When the AsSZn (010) surface (Pnma, no. 62) (slab thickness = 5.5 Å) is calculated with SevenNet-0 (machine-learned potential), the surface energy γ is 0.29 J m⁻².
We ran BLYP on the CuNiSeTe (11-20) surface (R3m, no. 160) (slab thickness = 5.5 Å) (remark: doubtful: it includes the strain energy of another functional's geometry) and found that its surface energy γ is 0.36 J m⁻².